a-Ga-Zn-O (cation ratio Ga:Zn = 1:2), O atom (neighbours Ga at 1.85 Å (which has 3 O), Ga at 1.86 Å (4 O), Ga at 1.94 Å (4 O); 1.86 Å from the defect) at an O vacancy (charge +1; the missing O was bonded to 3 Ga; nearest metals Ga at 1.6 Å, Ga at 1.9 Å, Ga at 2.4 Å, Zn at 3.5 Å and Zn at 3.7 Å); LAK on r2SCAN geometries (remark: not checked against measurements; a learned potential made the glass; this form is never the stable one in HSE06); isotropic ¹⁷O hyperfine coupling -77.0 MHz; principal ¹⁷O hyperfine value (smallest in size) -64.0 MHz; principal ¹⁷O hyperfine value (middle in size) -65.0 MHz; principal ¹⁷O hyperfine value (largest in size) -103 MHz
SiClI2(a) → SiClI(a) + I(a) on the Si-terminated (110) face of Mo3Si; harmonic transition-state theory on RPBE//rev-vdW-DF2; log10 of the forward rate constant in s⁻¹ (200 °C) 10.4; log10 of the forward rate constant in s⁻¹ (300 °C) 10.8; log10 of the forward rate constant in s⁻¹ (400 °C) 11.1; log10 of the backward rate constant in s⁻¹ (300 °C, per site at unit coverages) 10.8
bare Ir(111) surface, C atom (in C14H17Ru; bonded to 3 C and Ru) of reacted Ru(EtCp)2 (split into C14H17Ru (on Ir) and H (on Ir)), surface coverage 0.98 nm⁻²; r2SCAN ΔSCF on r2SCAN+rVV10 geometries (remark: its lab check passed, but had no case like this; other products may be lower); core-level C 1s binding energy (from the Fermi level, calibrated to one measured line) 284.75 eV
4H-SiC [P63mc], Be on Si's site next to interstitial H, on the quasi-cubic site of Si, net spin 1 μB at charge 0 and 0 μB at charge -1, in a metastable form at charge -1; HISS; mass-weighted displacement ΔQ between the charge states (0/-1) 1.11 amu^½ Å; largest displacement of an atom between the charge states (0/-1) 0.23 Å
β-silicon nitride [#176], As_N center, charge -3, spin 1/2, on the N site with 3 Si at a mean 1.74 Å, about C1 symmetry, nucleus: Si with 3 N at 1.78 to 1.84 Å and 1 As at 2.33 Å, 2.33 Å from the atom with the most spin; r2SCAN on HSE06 geometries (remark: this charge is never the stable one; the isotropic part lacks core polarization); isotropic ²⁹Si hyperfine coupling a -256 MHz; axial ²⁹Si hyperfine coupling b (A∥ = a + 2b) -18.1 MHz
S-site-doped 2H-MoS2 (P63/mmc) with an atomic ratio P/(S + P) of 2.08% (7.7×10²⁰ cm⁻³), bulk layered host at its undoped r2SCAN+rVV10 lattice constants, regularly spaced neutral dopants, without spin-orbit effects; r2SCAN on r2SCAN+rVV10 geometries (remark: the same calculation in HSE06 missed its lab check); calculated change in the band gap (undoped host with as many holes in jellium) 0.009 eV; optical effective mass (undoped host with as many holes in jellium) 0.861 m_e; unscreened plasma energy (undoped host with as many holes in jellium) 1.11 eV
Ti-doped Pbcn Hf0.5Zr0.5O2 (6.25 cat.% Ti), 0 GPa, Hf15Zr15Ti2O64 quasirandom supercell, single configuration; PBEsol (remark: not checked against measurements); energy relative to the polar Pca21 phase 64.0 meV per formula unit
subsurface interstitial O under the Ni/Si-terminated NiSi(111) surface, axes b < a < c, 1.3 O atoms/nm², most stable site 2.15 to 4.3 Å deep; rev-vdW-DF2; height of O above the clean surface's top atoms -2.81 Å; distance from O to the nearest Si 1.72 Å; distance from O to the nearest Ni 2.01 Å; Bader charge of O -1.46 e
gas-phase dissociative electron attachment e⁻ + n-C3F7I → n-C3F7 + I⁻, parent molecule: heptafluoro-1-iodopropane; r2SCAN-D4//ωB97X-D3(BJ) (remark: not checked against measurements); thermochemical threshold energy at 0 K -0.93 eV
pristine W(110), one impact of a neutral 5 eV F atom, at normal incidence, aiming point 0.1 Å from the highest W atom, line of incidence 0.10 Å from surface W and 1.48 Å from W at a depth of 2.1 Å, substrate at 0 K; r2SCAN molecular dynamics (remark: not checked against measurements; one trajectory, not a mean); exit angle of the reflected F (from the normal) 9 degrees; scattering angle of the reflected F (from its incident direction) 171 degrees
In-Ga-Zn oxide (amorphous, 3:1:2 metal atomic ratio), O atom (bonded to 2 In, 1 Ga and 1 Zn at 1.84 to 2.41 Å), quenched, defect-free, sample ID 4; r2SCAN with semicore states (remark: such values missed their lab check; a learned potential made the glass); quadrupole coupling C_Q of ¹⁷O 2.07 MHz
[RuO2(H2O)4]²⁺ dissolved in water, triplet state, octahedral geometry; ωB97M-V/SMD//B3LYP-D4 with no outer waters; Wiberg bond order from Ru to oxo 1.61; lowest Wiberg bond order from Ru to water 0.21; highest Wiberg bond order from Ru to water 0.35
Co2HfSi2 [#139], DFT-r2SCAN optimised crystal structure; r2SCAN + Boltzmann transport with a constant mean free path (remark: not checked against measurements); transverse orbital magnetoresistance Δρ/ρ (averaged over three axes, with field times mean free path at 100 T nm) 0.83 %; transverse orbital magnetoresistance Δρ/ρ (averaged over three axes, with field times mean free path at 1000 T nm) 30 %; longitudinal orbital magnetoresistance Δρ/ρ (averaged over three axes, with field times mean free path at 100 T nm) 0.35 %; longitudinal orbital magnetoresistance Δρ/ρ (averaged over three axes, with field times mean free path at 1000 T nm) 8.8 %
loss of one H atom from adsorbed CH3NC(CH2)NCH2 to the Ru(10-11) surface, leaving CH3NC(CH2)NCH* and H*; rev-vdW-DF2 (remark: not checked against measurements); reaction energy (each species adsorbed separately) -0.29 eV
niobium trialuminide [#139], oxygen atoms inserted at random interstitial positions, D0₂₂ structure, 6.2 defects per 100 lattice sites; PBEsol; shortest distance from O to the nearest O 2.47 Å; shortest distance from O to the nearest Nb 2.13 Å; shortest distance from O to the nearest Al 1.79 Å; shortest distance from Nb to the nearest Nb 3.77 Å; shortest distance from Nb to the nearest Al 2.62 Å; shortest distance from Al to the nearest Al 2.57 Å
AuCa3 [#62], r²SCAN meta-GGA geometry, axes labelled b, a, c from longest to shortest; LAK; ballistic conductance per area (across the (001) plane) 0.342 ×10¹⁵ S/m²; ballistic conductance per area (across the (100) plane) 0.319 ×10¹⁵ S/m²; ballistic conductance per area (across the (010) plane) 0.372 ×10¹⁵ S/m²; ballistic conductance per area (across the (110) plane) 0.354 ×10¹⁵ S/m²; ballistic conductance per area (across the (101) plane) 0.320 ×10¹⁵ S/m²; ballistic conductance per area (across the (011) plane) 0.362 ×10¹⁵ S/m²